Computed values

Task: estimate the r²SCAN result for Rb2LuGaCl6 (R-3, No. 148) (remark: doubtful).
Answer: hole mass (harmonic mean over directions) 0.899 m_e

Q: What does r²SCAN give for AgGa4AlTe8 (P-42m, No. 111)?
A: The hole mass (harmonic mean over directions) is 0.673 m_e.

Q: What does optPBE-vdW give for InAl2B2N5 (Imm2, No. 44) (remark: doubtful)?
A: The hole mass (harmonic mean over directions) is 0.794 m_e.

Task: estimate the PBEsol result for KRbCu2ZrTe4 (P2, No. 3).
Answer: hole mass (harmonic mean over directions) 0.601 m_e, shear modulus (Hill average) 14.70 GPa, Young's modulus (Hill average) 37.15 GPa, Poisson's ratio (Hill average) 0.264 and longitudinal speed of sound in a polycrystal 2.952 km/s

Task: estimate the r2SCAN+D3(BJ) result for Sc2O2IBr (C2/m) (remark: doubtful).
Answer: hole mass (harmonic mean over directions) 0.789 m_e

Task: estimate the PBEsol result for SnGeSi2O8 (Cmmm, No. 65).
Answer: hole mass (harmonic mean over directions) 1.326 m_e, shear modulus (Hill average) 144.5 GPa, Young's modulus (Hill average) 363.3 GPa, Poisson's ratio (Hill average) 0.257 and longitudinal speed of sound in a polycrystal 8.877 km/s

Task: estimate the r²SCAN result for GdCuO2 (P6_3/mmc, No. 194) (remark: doubtful).
Answer: hole mass (harmonic mean over directions) 1.366 m_e

Task: estimate the LDA result for La2OSe2 (Ibam, No. 72).
Answer: hole mass (harmonic mean over directions) 0.435 m_e

Task: estimate the LDA result for YAgSeS (Cm, No. 8).
Answer: hole mass (harmonic mean over directions) 0.395 m_e and energy of mixing from YAgS2 and YAgSe2 in the C2/m structure 8.029 meV/atom

Q: What does mBJ give for Sr6SnO8 (Fm-3m, No. 225)?
A: The hole mass (harmonic mean over directions) is 1.462 m_e.

Q: What does PBEsol+SOC give for NaHSe (C2) (remark: doubtful)?
A: The hole mass (harmonic mean over directions) is 1.317 m_e.

Task: estimate the r2SCAN+D3(BJ)-ATM result for Sr2CaF6 (Immm) (remark: doubtful).
Answer: hole mass (harmonic mean over directions) 2.513 m_e

Q: What does LDA give for Li2BiSbS4 (P2/m, No. 10)?
A: The hole mass (harmonic mean over directions) is 0.940 m_e.

Q: What does optB88-vdW give for Li2HgGeS2Te2 (C2, No. 5) (remark: doubtful)?
A: The hole mass (harmonic mean over directions) is 0.403 m_e.

Task: estimate the LDA result for NaLiPd3O4 (Imm2, No. 44).
Answer: hole mass (harmonic mean over directions) 0.626 m_e

Q: What does HSE12s give for Cs2Hg3Hf2S8 (P-1) (remark: doubtful)?
A: The hole mass (harmonic mean over directions) is 1.725 m_e.

Task: estimate the r2SCAN+rVV10 result for CdB2GeO6 (R-3, No. 148) (remark: doubtful).
Answer: hole mass (harmonic mean over directions) 1.633 m_e

Task: estimate the r²SCAN result for InHfF5 (Imm2, No. 44) (remark: doubtful).
Answer: hole mass (harmonic mean over directions) 1.438 m_e

Task: estimate the TPSS result for CdAlInS4 (I-4, No. 82).
Answer: hole mass (harmonic mean over directions) 0.850 m_e

Task: estimate the LDA result for LaInS3 (Pnma, No. 62).
Answer: hole mass (harmonic mean over directions) 0.530 m_e

Task: estimate the r²SCAN result for KAuSe (Pnma, No. 62).
Answer: hole mass (harmonic mean over directions) 1.870 m_e and highest zone-centre vibration of the computed cell 234.6 cm⁻¹

Task: estimate the r²SCAN result for NaMg2AlS4 (I-42m, No. 121) (remark: doubtful).
Answer: hole mass (harmonic mean over directions) 1.897 m_e

Task: estimate the r²SCAN result for Ga5P2As2Sb (Imm2).
Answer: hole mass (harmonic mean over directions) 0.260 m_e

Q: What does TASK give for ScAgS2 (R-3m, No. 166)?
A: The hole mass (harmonic mean over directions) is 0.500 m_e.